The (11-20) surface plane of CaZn2AsSb in #156 (8.5 Å film) was studied in PW91, where its E_vac − E_VBM equals 4.11 eV.
Within PBE0@PBE, the (110) surface plane of silica in #82 (6.3 Å film) is found to have an E_vac − E_VBM of 9.94 eV. In the lab, SiO2 (amorphous) shows an ionisation energy of 9.4 eV.
Within DFT-LDA, the (100) surface plane of tetragonal hafnium oxide (5.3 Å film) is found to have an E_vac − E_VBM of 4.83 eV.
A two-dimensional crystal of magnesium alanate was studied in HSE, where its E_vac − E_VBM equals 8.67 eV.
The (11-20) surface plane of InAlN2 in #160 (6.6 Å film) was studied in HSE06@PBE, where its E_vac − E_VBM equals 6.09 eV.
A sheet of H2ZnO2 in P-3m1 (2 layers) was studied in r2SCAN+D3(BJ), where its E_vac − E_VBM equals 4.00 eV.
Within PBE+D3(BJ), a two-dimensional crystal of LiCuHf2Se5 in #63 (2 layers) is found to have an E_vac − E_VBM of 4.58 eV.
A two-dimensional crystal of SnPtSe4 in #13 (2 layers) was studied in DFT-LDA, where its E_vac − E_VBM equals 5.88 eV.
The (11-20) surface of LiZnSb in P63mc (4.3 Å film) was studied in GGA-PBE, where its E_vac − E_VBM equals 4.16 eV.
Within PBE+D3, a two-dimensional crystal of arsenic triselenide in #166 (2 layers) is found to have an E_vac − E_VBM of 5.29 eV.
Within PBE+D3(BJ), the (11-20) surface plane of In2AlNP2 in #156 (7.7 Å film) is found to have an E_vac − E_VBM of 5.33 eV.
Within r2SCAN+rVV10, a two-dimensional crystal of GaAsP2Se6 in #146 (2 layers) is found to have an E_vac − E_VBM of 5.25 eV.
Within GGA-PBEsol, the (110) surface plane of Al2PAs in #31 (3.4 Å film) is found to have an E_vac − E_VBM of 5.77 eV.
The (010) surface plane of Si3GeSn2 in #8 (8.2 Å film, hydrogen-capped) was studied in GGA-PBE, where its E_vac − E_VBM equals 4.56 eV.
A two-dimensional crystal of GeSb2STe3 in #160 (1 layer) was studied in DFT-LDA (remark: doubtful), where its E_vac − E_VBM equals 5.36 eV.
Within HSE, a two-dimensional crystal of GST124 in #160 (2 layers) (remark: doubtful) is found to have an E_vac − E_VBM of 5.32 eV.